DFT results

(011)-oriented monoclinic AsO4Sb surface (space group P21/m, No. 11), top layer a half-occupied layer of O, then AsO, a half-occupied layer of O and Sb, from the bulk band edges; r2SCAN+rVV10; CBM depth below vacuum 4.9 eV
rhombohedral O12Sc6Te (space group R-3, No. 148), H_i; hybrid DFT (HSE06); E(+/-) - E_VBM 3.82 eV; E_CBM - E(+/-) 1.59 eV